Calculated properties

| Crystal | Case | Functional | Remark | (+2/+1) charge transition level above the VBM of amorphous La2O3 [eV] | EC − Et (+2/+1, a-La2O3) [eV] | (+2/+1) charge transition level above the VBM of amorphous SiO2 [eV] | EC − Et (+2/+1, a-SiO2) [eV] | (+1/0) charge transition level above the VBM of amorphous La2O3 [eV] | EC − Et (+1/0, a-La2O3) [eV] |
|---|---|---|---|---|---|---|---|---|---|
| interstitial O atom in the vicinity of the a-La2O3/a-SiO2 interface | d = 3.2 Å from interface 1 into a-La2O3, first shell: 4 La / 1 O (charge +2), 4 La (charge -2) | HSE06 hybrid DFT | one site in one model; a metastable level; includes a wider rearrangement of the stack; the defect moves or rebonds away from this site; not converged with the cell's size; this method missed its lab check | 2.13 | 2.59 | 4.24 | 3.23 | 1.10 | 3.63 |